First-principles data

When the (112̄0) face of CuNaBrI (space group P3m1, no. 156) (8.7 Å slab) is calculated with BEEF-vdW, the ionization potential is 5.0 eV.
We ran HLE16 on Ca4GeS5 (space group I4) and found that its hole mass (harmonic mean over directions) is 1.148 m_e.
When Nb2Ni2GeSi (space group P4mm) is calculated with AM05, the density of states within about 0.4 eV of the Fermi level is 0.706 states/eV per atom.
We ran DFT (r2SCAN) on NiMo₂Ti₃ (space group P4/mmm, no. 123) and found that its density of states within about 0.4 eV of the Fermi level is 1.053 states/eV per atom.
We ran DFT-PBEsol on Zr₃TeSe₂ (space group R32, no. 155) and found that its shear modulus (Hill average) is 71.52 GPa, its Young's modulus (Hill average) is 178.9 GPa, its highest zone-centre vibration of the computed cell is 250.1 cm⁻¹, its energy of mixing from ZrTe and ZrSe in the P-6m2 structure is 47.54 meV/atom, its Poisson's ratio (Hill average) is 0.251 and its longitudinal speed of sound in a polycrystal is 5.377 km/s.
We ran DFT (r2SCAN) on a Ga substitutional (Ga_{Ti}) in hexagonal close-packed Ti (Ga doping level: 5.56%) and found that its lattice constant a is 2.920 Å, its lattice constant c is 4.627 Å, its mean distance from the doped site to its 12 nearest neighbours is 2.855 Å and its change in volume per atom is -1.248 %.
We ran BLYP on Pb₅SSe₃Te (space group I4mm, no. 107) (remark: doubtful: it includes the strain energy of another functional's geometry) and found that its formation energy is -0.5 eV/atom.
When Zr₃PAs (space group Cmcm, no. 63) is calculated with hybrid DFT (HSE06), the formation energy is -1.1 eV/atom.